At the RPBE on r²SCAN geometries level, Ga_Ta in a-Ta50C25N25 (sample mean, one value per site) (remark: not checked against measurements; a learned potential made the glass) shows an E_sub (vs. bulk Ga and bulk Ta) of 2.14 eV.
At the RPBE on rescaled rev-vdW-DF2 geometries level, a single Mg_Sc defect 2.6 Å beneath the Sc-terminated ScSi(010) surface (lattice constants c < a < b) (remark: the same calculation in rev-vdW-DF2 missed its lab check on pure metals; run without spin, though it may be magnetic) shows a substitutional energy of Mg at the Sc site (μ_Mg and μ_Sc from the pure solids) of 1.67 eV.
According to rev-vdW-DF2, H in place of one Ni atom 4.0 Å below the ferromagnetic Ni(111) surface (H sits at the side of the vacancy, whose formation is included) (remark: this method missed its lab check on pure metals) has an energy to substitute H for Ni, with H from ½ H2(g) and Ni returned to ferromagnetic Ni(s) of 1.40 eV.
At the r²SCAN+rVV10 on rescaled rev-vdW-DF2 geometries level, one iridium atom incorporated in MnP-type RhSi at the silicon lattice site 4.2 Å below the (011) surface terminated by silicon (c > a > b cell setting) (remark: the same calculation in rev-vdW-DF2 missed its lab check on pure metals) shows a substitutional energy of Ir at the Si site (μ_Ir and μ_Si from the pure solids) of 3.96 eV.